r2SCAN+rVV10 predicts that a free-standing Hf0.5Zr0.5O2 slab (parent phase: monoclinic P21/c, orientation: (111), cation layers: 3) (ordering: alternating Hf/Zr planes, in-plane lattice: relaxed, areas: as cut, adsorbates: none) (remark: not checked against measurements; the k-mesh can miss a band edge) has an electron affinity (EA) based on the bulk conduction band edge, averaged over the top and bottom surfaces of 3.03 eV.

r2SCAN+rVV10 gives a free-standing HfO2 slab (parent phase: monoclinic P21/c, orientation: (-111), cation layers: 5) (bare slab subjected to a biaxial strain of -1.5%) (remark: not checked against measurements; the k-mesh can miss a band edge) an electron affinity (EA) based on the bulk conduction band edge, averaged over the top and bottom surfaces of 2.83 eV.

one-shot HSE06 on r2SCAN+rVV10 orbitals and geometries gives a slab model of the antipolar orthorhombic Pbca ZrO2 (100) surface (free-standing, 6 cation layers) (NH3 adsorbed on both surfaces at 2 per 27 Å² each, indexed to lattice parameters 10.1, 5.3 and 5.1 Å) (remark: not checked against measurements; the lowest empty level may be a vacuum state; sensitive to the arrangement of H; the k-mesh can miss a band edge) an electron affinity E_vac − EC (avg. of both sides) of 0.57 eV and a calculated bandgap (counting any surface states) of 4.83 eV.

r2SCAN+rVV10 predicts that a free-standing (101) film of 6 cation layers cut from rutile (P42/mnm) TiO2 (2×1 cell, with 1 × (O replaced by 2 F) on each face per 50 Å² cell) (remark: not checked against measurements; the k-mesh can miss a band edge) has an electron affinity (EA) based on the bulk conduction band edge, averaged over the top and bottom surfaces of 5.45 eV.